Calculated properties

HfRhCuZn (space group F-43m) by DFT (LDA) -> calculated VBM–CBM gap 0.0 eV
AmOCl (space group P4/nmm), (101) surface, 10.2 Å film by DFT-r2SCAN (remark: doubtful) -> calculated VBM–CBM gap 0.0 eV
Pt3AuZn2 (space group P4/mmm) by TASK -> calculated VBM–CBM gap 0.0 eV
MgSc<sub>5</sub>Se<sub>6</sub> (space group C2/m), (010) surface, 5.7 Å film by DFT-r2SCAN -> calculated VBM–CBM gap 0.0 eV
MoSi<sub>2</sub>O<sub>6</sub> (space group C2/c) by vdW-DF-cx (remark: doubtful: the gap is so narrow that the bands may be crossed or inverted) -> calculated VBM–CBM gap 0.1 eV
MgCN2 (space group R-3m) by HISS -> calculated VBM–CBM gap 5.7 eV
ScBiSe<sub>3</sub> (space group P2<sub>1</sub>/m), (010) surface, 3.9 Å film by HSEsol -> calculated VBM–CBM gap 2.5 eV
Sr<sub>2</sub>PdZn (space group R3m), (11-20) surface, 8.8 Å film by DFT-HSE06 -> calculated VBM–CBM gap 0.0 eV
RaAgSF (space group P4/nmm), (100) surface, 6.4 Å film by DFT-HSE06 -> calculated VBM–CBM gap 2.4 eV
ScZr<sub>4</sub>In<sub>5</sub> (space group P4/mmm), (110) surface, 8.8 Å film by DFT-HSE06 -> calculated VBM–CBM gap 0.0 eV
Nb<sub>3</sub>Ge<sub>2</sub> (space group P4/mbm), (100) surface, 10.2 Å film by DFT-HSE06 -> calculated VBM–CBM gap 0.0 eV
Cs<sub>2</sub>Tl<sub>3</sub>Cl<sub>5</sub> (space group C2/m) by OFR2 -> calculated VBM–CBM gap 3.1 eV
Rh<sub>2</sub>CuAl<sub>8</sub> (space group C2/m), (010) surface, 20.4 Å film by DFT-HSE06 -> calculated VBM–CBM gap 0.0 eV
Ti<sub>2</sub>PS<sub>2</sub> (space group R-3m), 2D form, 1 layer by DFT (LDA) -> calculated VBM–CBM gap 0.0 eV
Hf<sub>2</sub>NiGeSi, film with its surfaces parallel to the (010) planes, about 8 Å thick (on the ordered crystal's own axes) by DFT-r2SCAN -> calculated VBM–CBM gap 0.0 eV
Ge<sub>6</sub>SiC (space group R3m), (11-20) surface, 9.5 Å film by DFT-HSE06 -> calculated VBM–CBM gap 0.3 eV